Computed values

We ran PBEsol on Ruddlesden-Popper Sr4Ti3O10 with 2 Zr for Ti in 2 formula units (lowest arrangement found, stress-free, space group P21/c) (remark: not checked against measurements; the Ruddlesden-Popper cell can't hold tilts that may lower it) and found that its frequency of the lowest optical mode at Γ in the 34-atom cell without LO-TO splitting is 62 1/cm and its Gamma-point frequency of the top optical branch (34-atom cell, nonanalytic term omitted) is 814 1/cm.
When KTaO3 perovskite ((111) film at +2% biaxial strain, space group Cm) is calculated with PBEsol (remark: not checked against measurements), the frequency of the lowest optical mode at Γ in the 20-atom cell without LO-TO splitting is 56 1/cm and the Gamma-point frequency of the top optical branch (20-atom cell, nonanalytic term omitted) is 888 1/cm.
We ran PBEsol on a perovskite BaTiO3/BaZrO3 (001) superlattice (3 and 1 cation planes in turn, stress-free, space group Pmc21) (remark: not checked against measurements) and found that its frequency of the lowest optical mode at Γ in the 40-atom cell without LO-TO splitting is 71 1/cm and its Gamma-point frequency of the top optical branch (40-atom cell, nonanalytic term omitted) is 823 1/cm.
We ran PBEsol on Al-substituted perovskite SrZrO3 (1 Al_Zr + 1 H_i per 8 f.u.) (lowest arrangement found, stress-free, space group P1) (remark: not checked against measurements) and found that its frequency of the lowest optical mode at Γ in the 41-atom cell without LO-TO splitting is 40 1/cm and its Gamma-point frequency of the top optical branch (41-atom cell, nonanalytic term omitted) is 2797 1/cm.